Simulation summary

r2SCAN gives CsBiSe2 (R3m) a formation energy per atom of -0.89 eV atom⁻¹.